First-principles data

Ni(VO)$_{2}$(PO$_{4}$)$_{2}$ [P2$_{1}$/c] | r²SCAN+U | b-axis hole effective mass: 41 m_0
CePdI$_{6}$ [P$\bar{3}$1m] | r²SCAN+rVV10 | effective hole mass parallel to the ab plane: 6.0 m_0 | m$_{h}$* along c: 2.8 m_0
CaZrO$_{3}$ (calcium zirconate) [P4mm] | r2SCAN | effective hole mass parallel to the ab plane: 2.6 m_0 | m$_{h}$* along c: 1.0 m_0
C$_{17}$H$_{15}$BrO$_{2}$ [P2$_{1}$] | r²SCAN+rVV10 | hole effective mass along a: 4.1 m_0 | b-axis hole effective mass: 7.7 m_0
Cs2TlMgCl5 [Immm] | r²SCAN+rVV10 | b-axis hole effective mass: 0.89 m_0 | hole effective mass along a: 5.1 m_0 | m$_{h}$* along c: 16 m_0
CrSnSbO6 [P-31c] | r²SCAN+U | effective hole mass parallel to the ab plane: 4.1 m_0 | m$_{h}$* along c: 3.9 m_0
Li$_{2}$PbCdBr$_{6}$ [R3] | r²SCAN+rVV10 | effective hole mass parallel to the ab plane: 1.5 m_0 | m$_{h}$* along c: 8.7 m_0
C12H18S6 [R-3] | r²SCAN+rVV10 | effective hole mass parallel to the ab plane: 5.4 m_0 | m$_{h}$* along c: 10 m_0
ordered Cs$_{0.8}$Rb$_{0.2}$Cl [I4/mmm] | r²SCAN+rVV10 | effective hole mass parallel to the ab plane: 3.2 m_0 | m$_{h}$* along c: 32 m_0
C$_{14}$H$_{16}$CdN$_{10}$O$_{8}$ [P$\bar{1}$] | r²SCAN+rVV10 | hole effective mass at 16° from the a axis: 1.0 m_0 | effective hole mass 7° away from the [1$\bar{1}$$\bar{1}$] direction: 4.2 m_0 | hole effective mass m$_{h}$* at 30° from the b* axis: 31 m_0
Rb2AsBr5 [I4mm] | r²SCAN+rVV10 | effective hole mass parallel to the ab plane: 1.4 m_0
Rb$_{2}$NiVS$_{4}$ [Fddd] | r²SCAN+rVV10 | hole effective mass along a: 2.0 m_0 | b-axis hole effective mass: 16 m_0
C$_{30}$H$_{28}$N$_{2}$O$_{14}$Zn$_{3}$ [P$\bar{1}$] | r²SCAN+rVV10 | hole effective mass along [1$\bar{1}$0]: 27 m_0 | effective hole mass 11° away from the [110] direction: 49 m_0
KNa$_{2}$PtO$_{2}$ [Pnnm] | r2SCAN | m$_{h}$* along c: 4.5 m_0 | hole effective mass along a: 34 m_0
NaN$_{2}$HO$_{6}$ [C2/c] | r2SCAN | hole eff. mass (9° from c): 9.8 m_0 | hole effective mass m$_{h}$* at 9° from the (100) normal: 20 m_0 | b-axis hole effective mass: 33 m_0
C$_{15}$H$_{18}$NOP [P2$_{1}$] | r²SCAN+rVV10 | b-axis hole effective mass: 3.0 m_0 | hole effective mass at 2° from the a axis: 5.8 m_0
Tl2MgGeCl6 [R-3] | r²SCAN+rVV10 | effective hole mass parallel to the ab plane: 2.8 m_0 | m$_{h}$* along c: 3.7 m_0
C$_{12}$H$_{12}$CdN$_{4}$O$_{5}$S [P$\bar{1}$] | r²SCAN+rVV10 | m$_{h}$* (11° from b): 6.9 m_0 | hole effective mass m$_{h}$* at 19° from the (100) normal: 12 m_0
Al2VO(BO3)2 [R32] | r²SCAN+U | effective hole mass parallel to the ab plane: 8.2 m_0
CdBeS$_{2}$ [Pna2$_{1}$] | r2SCAN | hole effective mass along a: 0.68 m_0 | b-axis hole effective mass: 1.2 m_0 | m$_{h}$* along c: 1.8 m_0
NaTl2GaI4 [P2/m] | r²SCAN+rVV10 | b-axis hole effective mass: 0.29 m_0 | hole eff. mass (18° from c): 0.33 m_0 | hole effective mass m$_{h}$* at 18° from the (100) normal: 0.41 m_0
C$_{13}$H$_{10}$AgF$_{3}$N$_{4}$O$_{3}$S [P$\bar{1}$] | r²SCAN+rVV10 | effective hole mass 16° away from the [10$\bar{1}$] direction: 34 m_0
C$_{19}$H$_{31}$ClN$_{2}$O [P1] | r²SCAN+rVV10 | effective hole mass 19° away from the [1$\bar{1}$0] direction: 14 m_0 | effective hole mass 22° away from the [111] direction: 37 m_0 | effective hole mass 7° away from the [11$\bar{1}$] direction: 41 m_0
InNb$_{2}$F$_{11}$ [Ibam] | r2SCAN | m$_{h}$* along c: 2.1 m_0 | b-axis hole effective mass: 6.8 m_0 | hole effective mass along a: 12 m_0
NiCrO$_{4}$·H$_{2}$O [C2/c] | r²SCAN+U | b-axis hole effective mass: 1.8 m_0 | hole effective mass at 5° from the a axis: 2.9 m_0 | hole mass 5° off the ab-plane normal: 11 m_0
K$_{2}$Ca$_{3}$Si$_{3}$O$_{10}$ [C2/c] | r2SCAN | hole effective mass m$_{h}$* at 18° from the (100) normal: 3.5 m_0 | hole eff. mass (18° from c): 7.5 m_0 | b-axis hole effective mass: 25 m_0
PbTcF$_{6}$ [C2/m] | r2SCAN | hole effective mass at 4° from the a axis: 11 m_0 | b-axis hole effective mass: 20 m_0
Li4FeHfO6 [C2] | r²SCAN+U | hole mass 16° off the ab-plane normal: 1.7 m_0 | b-axis hole effective mass: 1.8 m_0 | hole effective mass at 16° from the a axis: 32 m_0
Rb2GeCl4F2 [C2/m] | r²SCAN+rVV10 | b-axis hole effective mass: 0.93 m_0 | m$_{h}$* along c: 1.4 m_0 | hole effective mass perpendicular to the bc plane: 42 m_0
Ca4SbAsBr2 [P2/m] | r²SCAN+rVV10 | b-axis hole effective mass: 0.31 m_0 | hole effective mass m$_{h}$* at 16° from the (100) normal: 3.5 m_0 | hole eff. mass (16° from c): 4.7 m_0
Li$_{5}$NBr$_{2}$ [Immm] | r2SCAN | hole effective mass along a: 2.7 m_0 | b-axis hole effective mass: 29 m_0 | m$_{h}$* along c: 38 m_0
K$_{2}$TaH$_{7}$ [C2/c] | r2SCAN | effective hole mass 19° away from the [10$\bar{1}$] direction: 0.85 m_0 | effective hole mass 20° away from the [101] direction: 2.5 m_0 | b-axis hole effective mass: 4.4 m_0